{"formula": "Ta2NbRu", "sg": "#123", "case": "(100) in-plane biaxial strain of -2.25%", "xc": "r²SCAN", "average DOS within approximately ±0.2 eV of the Fermi level [states/eV per atom]": 0.492, "average electron speed at the Fermi level [10⁵ m/s]": 5.689, "ΔE vs. the undeformed cell [meV atom⁻¹]": 18.78, "mean in-plane stress σ∥ (positive = tensile) [GPa]": -8.312}
{"formula": "PtAg3", "sg": "#221", "case": "under uniaxial strain of +2% in the [001] direction, other dimensions fixed", "xc": "vdW-DF2", "average DOS within approximately ±0.2 eV of the Fermi level [states/eV per atom]": 0.287, "average electron speed at the Fermi level [10⁵ m/s]": 9.811, "ΔE vs. the undeformed cell [meV atom⁻¹]": 2.565, "applied uniaxial stress (σ > 0 for tension) [GPa]": 2.049}
{"formula": "LaSi2TaO8", "sg": "#119", "xc": "GGA-PBEsol", "static dielectric constant": 15.2}
{"formula": "ordered LiIn0.5Ga0.5Se2", "sg": "#121", "xc": "GGA-PBEsol", "c33 [GPa]": 47.06, "c44 [GPa]": 16.46, "isotropic Poisson ratio (VRH)": 0.322, "longitudinal sound velocity vl (polycrystalline) [km/s]": 3.645, "transverse acoustic velocity vT in polycrystalline form [km/s]": 1.866, "Debye temperature from elastic constants [K]": 215.4}
{"formula": "Rb2K3AuO2Te", "sg": "#25", "xc": "DFT-LDA", "remark": "doubtful", "average electron effective mass [m_0]": 0.91}
{"formula": "SnTe", "sg": "Pnma", "case": "-1% biaxial strain in the (100) plane", "xc": "HISS+SOC", "computed Eg^dir [eV]": 0.790, "observed": "unstrained SnTe (rock-salt, Fm-3m): band gap = 0.3 eV (0 K, direct)"}
{"formula": "Ba2ZrSnO6", "sg": "#225", "xc": "HSE12", "V/N [A^3/atom]": 14.3}
{"formula": "CdSn2Se2Te", "sg": "#156", "xc": "rev-vdW-DF2", "average DOS within approximately ±0.2 eV of the Fermi level [states/eV per atom]": 0.043}
{"formula": "ordered CuIn0.5Ga0.5S2", "sg": "#121", "xc": "PBEsol+D3(BJ)", "heat of formation [eV/atom]": -0.62}
{"formula": "LiC2N2Br", "sg": "#12", "xc": "GGA-PBEsol", "remark": "doubtful", "average electron effective mass [m_0]": 1.47}
{"formula": "Pb3Zn3Te5Se", "sg": "#8", "xc": "rVV10", "remark": "without LO-TO splitting", "highest optical phonon frequency at Γ [cm-1]": 219}
{"formula": "Zr2VAl3", "sg": "#166", "case": "+2.4% strain applied along the [0001] axis", "xc": "PET-OMat-S (machine-learned potential)", "V/N [A^3/atom]": 18.0}